Simulation summary

Task: estimate the r2SCAN ΔSCF result for an O atom (neighbours Ga at 1.82 Å (which has 4 O), Zn at 1.94 Å (4 O), In at 2.04 Å (4 O)) in a-InGaZnO4 at a low density of 4.75 g/cm³ (defect-free, quenched sample 2) (remark: not checked against measurements; a learned potential made the glass).
Answer: O 1s chemical shift in binding energy, referenced to the average of all O sites in the defect-free film -0.13 eV